DFT results

crystal  symmetry  system  observed  theory  remark  result
InAs/In0.3125Ga0.6875As0.75Sb0.25 interface (substrate: InP(001))  -  -  -  HSE06+SOC  -  CBM of In0.3125Ga0.6875As0.75Sb0.25 relative to InAs 0.301 eV; VBM of InAs relative to In0.3125Ga0.6875As0.75Sb0.25 -0.125 eV; calculated band gap of InAs 0.319 eV; calculated band gap of In0.3125Ga0.6875As0.75Sb0.25 0.495 eV
Er2OsIr  P4/mmm  (113) surface plane  -  r2SCAN  -  surface energy γ 1.90 J/m2
Al2Si3C4O  P21  -  -  r²SCAN+rVV10  -  shear modulus G 142 GPa; Young modulus 344 GPa
P-6m2 WC(10-10) on Fm-3m LiH(100), fit 2  -  -  -  r²SCAN+rVV10 with HSE06 band edges  this method failed a lab check: a barrier's change between two metals on one substrate  Schottky barrier height for electrons 2.82 eV; Schottky barrier height for holes 1.15 eV
film of Pt(001) on Li2O(111) (antifluorite structure)  -  -  -  r²SCAN+rVV10  -  interface spacing 1.95 angstrom
ZrB2(10-11) (P6/mmm)/MgO(100) (Fm-3m)  -  -  -  r²SCAN+rVV10  this method failed a lab check: work of separation  work per unit area to separate the interface into two free surfaces 1.19 J/m2
Pnma BaCO3(101) on I41/a AgTcO4(001)  -  -  -  r²SCAN+rVV10 with HSE06 band edges  -  VBM of BaCO3 relative to AgTcO4 -0.217 eV; CBM of BaCO3 relative to AgTcO4 3.53 eV
Ta2WN  C2/m  -  -  r2SCAN  -  magnetization M 0.00 μ_B/atom
F-43m CdSe(100) on Pnma Sb2Se3(100)  -  -  -  r²SCAN+rVV10  -  work per unit area to separate the interface into two free surfaces 0.266 J/m2; shortest interfacial contact distance 2.87 angstrom; potential step due to the interface dipole 0.481 eV
P63mc InN(11-20) on Pmc21 InGaN2(100) [wurtzite (11-20)]  -  -  -  r²SCAN+rVV10  -  work per unit area to separate the interface into two free surfaces 3.76 J/m2; shortest interfacial contact distance 1.95 angstrom; potential step due to the interface dipole -0.862 eV
SnS2(0001) (P-3m1)/SiO2(101) (P4_12_12) interface  -  -  -  r²SCAN+rVV10 with HSE06 band edges  -  VBM of SnS2 relative to SiO2 2.15 eV; CBM of SnS2 relative to SiO2 -3.13 eV
P212121 BaSiO3(001) on F-43m ZnSe(100)  -  -  -  r²SCAN+rVV10  -  work per unit area to separate the interface into two free surfaces 0.826 J/m2; shortest interfacial contact distance 1.94 angstrom; potential step due to the interface dipole -2.17 eV
Pt(111) contact to single-layer ZrSe3  -  -  -  r²SCAN+rVV10  the sheet didn't stay whole  unrelaxed work of separation W_sep 1.78 J/m2; interface distance d 2.42 angstrom; work function Φ of the contact 5.80 eV; vacuum level shift on adding the 2D layer -0.826 eV
R-3m Ti8C5(01-12) on Fm-3m SrS(100)  -  -  -  r²SCAN+rVV10 with HSE06 band edges  this method failed a lab check: a barrier's change between two metals on one substrate  Schottky barrier height for electrons 0.493 eV; Schottky barrier height for holes 2.92 eV
YScO3  R3c  -  YScO3 (amorphous): band gap 6.0 eV (film)  DD-RSH-CAM with spin-orbit coupling  -  calculated energy gap 7.54 eV
KTaO3(110) (Pm-3m)/Li2S(110) (Fm-3m)  -  -  -  r²SCAN+rVV10  -  work per unit area to separate the interface into two free surfaces 1.07 J/m2; shortest interfacial contact distance 2.02 angstrom; potential step due to the interface dipole -1.45 eV
Na2S(110) (Fm-3m)/BN(110) (F-43m) interface  -  -  -  r²SCAN+rVV10 with HSE06 band edges  -  VBM of Na2S relative to BN 0.416 eV; CBM of Na2S relative to BN -1.79 eV
AgNbO3/CaSnO3 interface (substrate: GdScO3(001))  -  -  -  a dielectric-dependent hybrid+SOC  -  VBM of AgNbO3 relative to CaSnO3 1.54 eV; calculated band gap of AgNbO3 2.27 eV; calculated band gap of CaSnO3 4.95 eV
MnFe6CoRhPt  P4mm  -  -  r2SCAN  -  misfit strain for the best symmetry-preserving match to InP(001) 1.4 %; smallest commensurate supercell area on InP(001) with strain ≤ 2% 17 Å²; lattice mismatch strain with InP(001) for the best simple match that retains symmetry 1.4 %; epitaxial strain on InP(001) (best simple match) 1.4 %
CuAl2SiBS7  P3_1  (0001) surface plane  -  r2SCAN  -  surface energy γ 0.31 J/m2
Fe(110) (Im-3m)/Co2MnSi(110) (Fm-3m)  -  -  -  r²SCAN+rVV10  -  work per unit area to separate the interface into two free surfaces 5.45 J/m2; shortest interfacial contact distance 2.41 angstrom; Φ(Fe) − Φ(Co2MnSi) 0.321 eV
CaS(100) (Fm-3m) with a LaS(100) (Fm-3m) overlayer  -  -  -  r²SCAN+rVV10 with HSE06 band edges  this method failed a lab check: a barrier's change between two metals on one substrate  Schottky barrier height for electrons 0.400 eV; Schottky barrier height for holes 3.00 eV
Cu(100) (Fm-3m)/Ni3Si(100) (Pm-3m), lattice match 2  -  -  -  r²SCAN+rVV10  -  work per unit area to separate the interface into two free surfaces 5.10 J/m2; shortest interfacial contact distance 2.49 angstrom; Φ(Cu) − Φ(Ni3Si) -0.375 eV
YNiAl  P-62m  (20-21) surface plane, nonmagnetic calculation  -  r2SCAN  -  surface energy γ 1.47 J/m2
AlSbO4  I4_1md  -  -  r2SCAN  -  density ρ 5.76 g/cm³; energy relative to competing phases -110 meV/atom; cohesive energy per atom 5.23 eV atom⁻¹
FeAl3Si2(001) (Pbcn)/KCl(100) (Fm-3m)  -  -  -  r²SCAN+rVV10  -  shortest interfacial contact distance 2.48 angstrom; potential step due to the interface dipole 2.85 eV
ScS(100) (Fm-3m)/VN(100) (Fm-3m)  -  -  -  r²SCAN+rVV10  -  work per unit area to separate the interface into two free surfaces 1.19 J/m2; shortest interfacial contact distance 2.16 angstrom; Φ(ScS) − Φ(VN) -0.966 eV
CuAlTe2(110) (I-42d)/CdS(110) (F-43m)  -  -  -  r²SCAN+rVV10  -  work per unit area to separate the interface into two free surfaces 1.14 J/m2; shortest interfacial contact distance 2.25 angstrom; potential step due to the interface dipole 0.0588 eV
Fm-3m LiF(100) on Pnnm CaCl2(010)  -  -  -  r²SCAN+rVV10 with HSE06 band edges  -  VBM of LiF relative to CaCl2 -2.32 eV; CBM of LiF relative to CaCl2 2.49 eV
monolayer MoSeS stacked on monolayer Mo0.25W0.75Te2  -  -  -  HSE06 with r²SCAN's spin-orbit shift  -  calculated band gap of Mo0.25W0.75Te2 1.22 eV; calculated band gap of MoSeS 1.94 eV
RbF(100) (Fm-3m)/ThOS(001) (P4/nmm)  -  -  -  r²SCAN+rVV10  -  work per unit area to separate the interface into two free surfaces 0.276 J/m2; shortest interfacial contact distance 3.20 angstrom; potential step due to the interface dipole -1.14 eV
YbSi2(11-20) (P6/mmm)/MgI2(0001) (P-3m1)  -  -  -  r²SCAN+rVV10  -  shortest interfacial contact distance 3.39 angstrom; potential step due to the interface dipole 0.594 eV